Calculated properties

According to RPBE on rescaled r²SCAN geometries, a substrate-free layer, 1.17 nm thick, parallel to the (10-10) plane of Ru (ruthenium metal) (No. 194) (10 atomic layers thick, both surfaces Ru-terminated and cut 0.78 Å above the subsurface layer, top surface covered by an ordered H overlayer of 8.7 atoms nm⁻²) (remark: not checked against measurements) has an E_ads per H atom (vs. ½ H2, negative = exothermic, ZPE excluded) of -0.45 eV.
At the r²SCAN + T-matrix and Boltzmann transport level, a Se-on-O substitution in beta-gallia (O site of threefold coordination with two octahedrally coordinated Ga neighbors, +2 charge state, Se displaced off the site, without scattering by free carriers, defect density 1×10^20 cm^-3) (remark: this method missed its lab check on dopants that give free carriers; the longest shear waves are probably too slow) shows a mean inverse phonon lifetime at 1 THz from the defect mass difference alone of 0.068 ns⁻¹.
According to r²SCAN-D4/SMD//B3LYP-D4, the cleavage of the In–O bond by H2O2 (O–O bond retained) in water for the InF2(H2O)-OIn(OH)2(H2O) cluster model of In2O3 (pathway with the entering group first bound to the metal, at 1 M etchant with 3 more explicit waters) (remark: this method missed its lab check; a structure keeps a stray imaginary mode; includes the metal's uptake of water; the metal may hold too few waters; forms with a further bridge, which can be much lower, were left out) has a Gibbs energy ΔG of the In–O bond-breaking transition state TS3 at 25 °C referenced to infinitely separated reactants of -43.8 kJ/mol.
According to TASK on r²SCAN+rVV10 geometries, γ-InSe (R3m) with 6.25 at.% of the Se sublattice occupied by Br (1.1×10^21 cm^-3) (bulk layered compound, periodically repeated neutral dopant, 3-fold In-coordinated site in the top half of its layer along z, undoped r2SCAN+rVV10 lattice parameters, site symmetry 3m, scalar-relativistic) (remark: not checked against measurements; another form is close in energy, and other methods may prefer it; its carriers are neither clearly free nor bound) has an atom-projected weight of Br at the conduction band edge EC of 2.5 % and a conduction-band-edge spin splitting ΔEc (minority − majority) of -0.084 eV.
At the level of a collision-limit estimate on ωB97M-V//PBE0-D3(BJ), the gas-phase reaction Rh(Me-amd)(C2H4)2 → Rh(C2H4)2 + Me-amd (Me-amd: N,N'-dimethylacetamidinato) (remark: not checked against measurements; unsure, as CCSD(T) disagrees) shows an upper-limit estimate of log10(k∞ / s⁻¹) at T = 200 °C of -13.6.
According to RPBE, an O vacancy near the interface of SiO2 on Si0.75Ge0.25(001) strained to Si (0.9 Å into the Si0.75Ge0.25 from interface 1, total charge 0, reaction: among the atoms of Si-Si + NH3, a step that breaks N-H and forms Si-H) (remark: one path at one site in one model; a more direct path may be much lower; not checked against measurements) has a ΔETS vs. neutral site + NH3(g) of 1.13 eV.
According to rev-vdW-DF2, CHOH coadsorbed with EtCp on Mo(110) (EtCp preadsorbed at 2.3 nm⁻²) (surface cell area 1.75 nm²) (remark: this method missed its lab check on clean surfaces) has a formation energy taking CH4(g), H2O(g) and H2(g) as reference states of 1.18 eV.
According to r²SCAN, an In atom (bonded to 5 O; 3.37 Å from the defect) at interstitial H (charge +1; as a hydroxyl; nearest metals Zn at 2.3 Å, Zn at 2.5 Å, Zn at 2.5 Å, Zn at 2.6 Å and Ga at 2.8 Å) in amorphous In-Ga-Zn oxide (In:Ga:Zn = 2:1:3) (remark: such values missed their lab check, which had only other elements; a learned potential made the glass) has a ¹¹⁵In nuclear quadrupole coupling constant (C_Q) of 229 MHz and a quadrupolar asymmetry parameter ηQ of 0.74.
At the r²SCAN ΔSCF on r²SCAN+rVV10 geometries level, a Cl atom (bonded to 2 In of the surface) of reacted TiCl4 (split into Cl3Ti (on In and O) and Cl (on In)) on bare (111) slab of bixbyite-phase In2O3 (surface coverage 0.56 nm⁻²) (remark: its lab check passed, but had no case like this; other products may be lower) shows an EB(Cl 2p3/2) (adsorbate-free surface E_vac = 0, calibrated to one experimental line) of 203.54 eV.
At the r²SCAN+rVV10 level, the reaction Sn-O-H* + SiH(NMe2)3 → Sn-O-SiH(NMe2)2* + HNMe2 (next cycle's ligand exchange; following O-H* + SnCl4 → O-SnCl3* + HCl and then O-SnCl3* + H2O → O-SnCl2(OH)* + HCl and then O-SnCl2(OH)* + H2O → O-SnCl(OH)2* + HCl and then O-SnCl(OH)2* + H2O → O-Sn(OH)3* + HCl; the grafted Sn is bonded to one O and one OH of the surface) on α-cristobalite SiO2(101) with 4.9 single silanols per nm² (1.63 nm² cell) (remark: the starting surface has a lower form) shows a saddle-point distance R(H···N) of the bond formed in the reaction of 1.88 Å, a saddle-point distance R(Si···O) of the bond formed in the reaction of 1.94 Å, a saddle-point distance R(H···O) of the bond formed in the reaction of 2.45 Å, a transition-state O-H bond length, shorter of the two bonds broken of 0.96 Å, an interatomic O-H distance at the TS for the longer of two bonds that break of 0.99 Å and a TS bond length of the scissile Si-N bond of 1.77 Å.
At the PBEsol (partly with r²SCAN force constants) + T-matrix and Boltzmann transport level, a P-on-In substitution in ZnInGaO4 (IGZO) (No. 160) (ordered model, q = +2, n_def = 1×10²⁰ cm⁻³, T = 300 K, BTE-RTA without phonon-carrier scattering) (remark: the same calculation in r2SCAN missed its lab check on dopants that give free carriers; the defect's scattering is probably a little low; the real, disordered material conducts heat much less well) shows a mean free path below which phonons carry 50% of the heat of 220 nm.
According to r²SCAN+rVV10, an MFM capacitor at 0 V (ferroelectric: tetragonal P4mm BaTiO3 (001), both electrodes: V (001)) (17 cation planes thick, ending in BaO, bcc V strained to fit the film, started as one domain, polarity named as it started, planes counted from the interface that the polarization points away from) (remark: not checked against measurements; the electrode is strained by up to 5.9%; the film split into two opposed domains, so its polarization and field are only means) has a layer-resolved out-of-plane cation–anion polar shift (cation layer 13) of -0.11 Å, a layer-resolved out-of-plane cation–anion polar shift (cation layer 14) of -0.17 Å, a layer-resolved out-of-plane cation–anion polar shift (cation layer 15) of -0.18 Å, a layer-resolved out-of-plane cation–anion polar shift (cation layer 16) of -0.23 Å and a layer-resolved out-of-plane cation–anion polar shift (cation layer 17) of -0.52 Å.
According to r²SCAN ΔSCF on r²SCAN+rVV10 geometries, a surface W atom (bonded to 10 W, and to Si and I of the adsorbate; 0.1 Å above the adsorbate-free surface's top heavy atom; one of 2 alike) beside reacted SiI4 (split into Si (on W) and 4 × I (on W)) on clean W(110) (surface coverage 0.88 nm⁻²) (remark: its lab check passed, but had no case like this; other products may be lower) has an EB(W 4f7/2) (EF = 0, calibrated to one experimental line) of 31.21 eV, a W 4f7/2 CLS relative to the substrate component of -0.18 eV, a W 4f7/2 XPS shift due to initial-state effects, measured from the substrate's own peak of -0.09 eV and a W 4f7/2 final-state shift vs. the substrate line of -0.09 eV.
According to PBEsol, monoclinic (P21/c) Hf0.5Zr0.5O2 with Sc on 6.25% of the cation sites and Cl on 3.12% of the anion sites (stress-free, one quasi-random Hf15Zr15Sc2O62Cl2 cell) (remark: not checked against measurements) has a shortest edge length of the pseudo-cubic unit cell of 5.123 Å, an intermediate-length cell edge in the pseudocubic setting of 5.238 Å and a largest pseudocubic lattice parameter of 5.251 Å.
According to HSE06 on r²SCAN geometries, Zn-doped 3C-SiC (F-43m) with 6.25% of the Si sites substituted (3.0×10²¹ cm⁻³) (periodic charge-neutral doping, pristine r2SCAN lattice constants, SOC not included) (remark: not checked against measurements) has a theoretical undoped band-gap energy Eg0 of 2.223 eV.
At the LAK on r²SCAN geometries level, an O atom (bonded to 4 In at 2.13 to 2.35 Å) in amorphous In-Ga-Zn-O (In:Ga:Zn = 10:1:1) (quenched structure 6, no defects) (remark: such values missed their lab check; a learned potential made the glass; the sign means little, as η is near 1) shows a ¹⁷O quadrupole coupling constant (C_Q) of -3.45 MHz.
At the LDA level, perovskite CaTiO3:Ba,Zr (2 Ba_Ca + 2 Zr_Ti per 8 f.u.) (one SQS supercell, zero stress, Cc symmetry, apc ≤ bpc ≤ cpc) (remark: not checked against measurements) shows a lattice constant a of 3.861 Å, a b of 3.861 Å, a lattice constant c of 3.913 Å and a volume per formula unit of 58.32 Å3.
At the r²SCAN level, interstitial O near the interface of Si2N2O on Si(001) (4.4 Å into the amorphous Si2N2O from interface 1, bonded to 2 Si at charge 0, bonded to 3 Si at charge -2) (remark: one site in one model; shallow levels aren't counted; includes a wider rearrangement of the stack) shows a defect charge stable across the Si bandgap of 0.00 e.
At the PBEsol on HSE06 geometries level, a N-on-O substitution adjacent to a Si-on-Zr substitution in m-zirconium oxide (charge +2, spin 1/2, on the O site with 3 Zr at a mean 2.09 Å, about C1 symmetry, nucleus: Zr with 7 O at 2.04 to 2.33 Å, 4.4 Å from the atom with the most spin) shows a quadrupole interaction constant eQV_zz/h for zirconium-91 of -33.2 MHz and a Voronoi spin population of the atom of 0.005 electrons.
At the HSE06 on r²SCAN geometries level, a Zn atom (bonded to 4 O; 3.73 Å from the defect) at an O vacancy (charge +2; the missing O was bonded to 2 Ga and 2 Zn; nearest metals Ga at 2.1 Å, Zn at 2.2 Å, Zn at 2.5 Å, Ga at 2.6 Å and Ga at 3.4 Å) in amorphous In-Ga-Zn-O (In:Ga:Zn = 1:2:1) (remark: such values missed their lab check; a learned potential made the glass) shows a nuclear quadrupole coupling constant C_Q of ⁶⁷Zn of -17.1 MHz.
At the r²SCAN level, Cu diffusion along the Al Σ5(001) twist GB (fcc) (remark: this method missed its lab check; may depend on the cell's width) shows a total activation energy for diffusion along [310] of 0.98 eV, a total activation energy for diffusion along [-130] of 0.98 eV, an activation energy in the easiest direction minus the bulk value of -0.40 eV and a segregation-corrected activation energy difference, Qgb + E_seg − Q_bulk (easiest direction) of -0.68 eV.
According to RPBE on r²SCAN geometries, K migration by the vacancy mechanism in ZrB2 (P6/mmm) (on Zr's site, paired with a vacancy of Zr) (remark: the same calculation in r2SCAN missed its lab check; may not be converged with the cell's size) has an Ea for diffusion at constant cv of 5.18 eV.
At the HSE06 level, a Si-on-Y substitution adjacent to a Zr-on-Y substitution in cubic yttrium(III) oxide (charge +1, spin 1/2, on the Y site with 6 O at a mean 2.28 Å and the Y site with 6 O at a mean 2.28 Å, about C1 symmetry, nucleus: O with 1 Si at 1.66 Å, 2 Y at 2.49 to 2.66 Å and 1 Zr at 2.76 Å, 2.76 Å from the atom with the most spin) (remark: this charge is never the stable one) shows a p-projected spin magnetization within the atom's PAW sphere of 0.009 electrons.
According to PBEsol (partly with r²SCAN force constants) + T-matrix and Boltzmann transport, a Ta-on-Al substitution in AlAs (aluminium arsenide) (1×10²⁰ cm⁻³ of defects in the +2 charge state, neglecting phonon-carrier scattering) (remark: the same calculation in r2SCAN missed its lab check on dopants that give free carriers; the defect's scattering is probably a little low; from a small supercell, whose images affect the defect strongly) has a lattice thermal conductivity (LTC) at T = 200 K of 27.7 W/mK, a lattice thermal conductivity (LTC) at T = 400 K of 17.2 W/mK and a lattice thermal conductivity (LTC) at T = 600 K of 12.8 W/mK.
According to DD-PBE0 on HSE06 geometries, a S-on-O substitution adjacent to a Ta-on-Hf substitution in monoclinic hafnium dioxide (No. 14) (charge -1, spin 1, on the O site with 3 Hf at a mean 2.08 Å, about C1 symmetry, nucleus: Hf with 7 O at 2.06 to 2.25 Å, 3.32 Å from the atom with the most spin) has a Voronoi spin population of the atom of 0.018 electrons.
According to transition-state theory on r²SCAN+rVV10, an adsorbed Sn monomer at a type-B step (triangular microfacet) on Ag(111) (remark: this method missed its lab check on barriers; the adatom is metastable, as it's lower once it enters or rearranges the surface; the prefactor is assumed, and may be tenfold off; only a scale, as the barrier is under 3 kT) has an interlayer mass-transport rate per path, exchange mechanism, downward, at 25 °C of 1.3e+12 s⁻¹, an interlayer mass-transport rate per path, exchange mechanism, downward, at 100 °C of 1.3e+12 s⁻¹, an interlayer mass-transport rate per path, exchange mechanism, downward, at 250 °C of 1.3e+12 s⁻¹ and an interlayer mass-transport rate per path, exchange mechanism, downward, at 400 °C of 1.3e+12 s⁻¹.
According to r²SCAN, an O vacancy capturing one H in amorphous In-La-O (In:La = 5:1) (charge: 0, H–In bond: 1.79 Å, H–La bond: 2.87 Å, nearest O to H: 2.62 Å) (remark: a learned potential made the glass) has a Bader charge of H of -0.41 e.
At the CCSD(T)//ωB97X-D3(BJ) level, the formation of the Rh(CO)3⁺/Cl⁻ ion pair in electron collisions with free RhCl(CO)3 molecules (remark: not checked against measurements) shows a thermodynamic threshold (T = 0 K) of 7.59 eV.
At the LAK on r²SCAN geometries level, an In atom (bonded to 5 O at 2.04 to 2.21 Å) in amorphous In-Ga-Zn-O (In:Ga:Zn = 3:1:1) (quenched structure 8, no defects) (remark: such values missed their lab check, which had only other elements; a learned potential made the glass) shows a ¹¹⁵In nuclear quadrupole coupling constant (C_Q) of 86 MHz.
According to r²SCAN, an O atom (bonded to 2 Ga and 1 Zn; to 2 Ga and 2 Zn without the defect; 1.77 Å from the defect) at an O vacancy (charge 0; the missing O was bonded to 2 Ga and 1 Zn; nearest metals Ga at 0.9 Å, Ga at 2.0 Å, Zn at 2.2 Å, Zn at 2.9 Å and Ga at 3.2 Å) in amorphous In-Ga-Zn-O (In:Ga:Zn = 2:3:1) (remark: such values missed their lab check; a learned potential made the glass; includes a lasting rearrangement of the glass; the sign means little, as η is near 1) has a ¹⁷O quadrupole coupling constant (C_Q) of 3.71 MHz and a quadrupolar asymmetry parameter ηQ of 0.91.
According to ωB97M-V/SMD//B3LYP-D4, Si–O bond scission in Si(OH)2F-OSi(OH)3, a molecular model of SiO2, via acidic hydrolysis with H3O⁺ in water (associative attack at 1 molar etchant, with 4 more water molecules included explicitly) (remark: this method missed its lab check; probably too high, as the hydronium must stay beside the bond) has a G(product complex) − G(separated reactants) at 25 °C of 41.9 kJ/mol.
According to HSE06, the oxygen vacancy (V_O) close to the interface of gallium-terminated GaAs(001) with HfO2 (2.3 Å into the amorphous HfO2 from interface 2, the lower cation-terminated (001) face of GaAs against HfO2, at a site bonded to 3 Hf) (remark: one site in one model) has a net magnetic moment (spin only) in charge state 0 of 0.00 Bohr magnetons and a closest Hf–Hf distance across the vacancy at charge 0 of 3.33 Å.